* hydroxylated (-111) surface of monoclinic HfO2 with 2.3 terminal and 2.3 bridging OH groups per nm², S atom (bonded to 2 C, and to Hf of the surface) of intact adsorbed thiophene, 0.76 nm⁻² coverage: HSE06 ΔSCF on r²SCAN+rVV10 geometries (remark: not checked against measurements) core-level S 2p3/2 binding-energy shift (relative to S bonded to 2 C in gaseous thiophene) -0.41 eV